Simulation summary

[Hartree-Fock] ThTeF2 (space group Pmmn, orthorhombic), under uniaxial strain of -0.8% in the [001] direction: mean atomic volume = 20.5 Å^3/atom